DFT results

optB88-vdW on rev-vdW-DF2 geometries gives an ordered monolayer of the amine C6H7N (R-NH2 → RNH2*, R = phenyl) on bare Mo(110) (3.58 molecules per nm², 1 per cell) (remark: not checked against measurements) a monolayer formation energy per molecule from the uncoated substrate and the vapor (negative values favorable) of -1.41 eV. r2SCAN+rVV10 on rev-vdW-DF2 geometries predicts that an ordered monolayer of the phosphonic acid C12H27O3P (R-PO(OH)2 → RPO3H* + ½ H2, R = dodecyl) on bare Cu(111) surface (packing density 4.55 molecules/nm², 1 per supercell) (remark: not checked against measurements) has a monolayer formation energy per molecule from the uncoated substrate and the vapor (negative values favorable) of -2.55 eV and a bare-substrate work function of 4.94 eV. optB88-vdW on rev-vdW-DF2 geometries predicts that an ordered monolayer of the amine C4H11N (R-NH2 → RNH2*, R = butyl) on bare α-Al2O3(0001) (3.41 molecules per nm², 2 per cell) (remark: not checked against measurements) has a monolayer formation energy per molecule from the uncoated substrate and the vapor (negative values favorable) of -2.23 eV.